{"formula": "monoclinic Cr2 Nb1 S1 Se5", "sg": "Cm", "case": "+0.5% axial strain in the [010] direction", "xc": "rev-vdW-DF2", "cell volume per atom [Å³ per atom]": 20.1}
{"formula": "Mn3Ni", "sg": "Pm-3n", "xc": "r2SCAN meta-GGA", "cell volume per atom [Å³ per atom]": 10.4}
{"formula": "tetragonal As1 Ca2 P1 Pb1 Sn1", "sg": "P4mm", "case": "biaxially strained by +2% in the (001) plane", "xc": "HISS", "cell volume per atom [Å³ per atom]": 28.1}
{"formula": "monoclinic Ba2 O2 Sn1 Te2", "sg": "P2_1/m", "xc": "GGA-PBEsol", "cell volume per atom [Å³ per atom]": 31.7}
{"formula": "tetragonal ordered CdSe0.5Te0.5", "sg": "P4/nmm", "case": "+1.5% axial strain in the [100] direction", "xc": "r2SCAN meta-GGA", "cell volume per atom [Å³ per atom]": 25.9}
{"formula": "GeSiC", "sg": "I-4m2", "case": "+3% biaxial strain in the (001) plane", "xc": "MACE-MPA-0 (machine-learned potential)", "remark": "doubtful: it relaxed to a cell whose proportions differ from the given one's by over 8%", "cell volume per atom [Å³ per atom]": 14.5}
{"formula": "monoclinic Ba1 Ca4 Se2 Te3", "sg": "Cm", "case": "biaxially strained by +2.4% in the (010) plane", "xc": "PET-OMat-S (machine-learned potential)", "cell volume per atom [Å³ per atom]": 33.5}
{"formula": "SrLaVO4", "sg": "Fmm2", "xc": "r2SCAN meta-GGA", "cell volume per atom [Å³ per atom]": 13.4}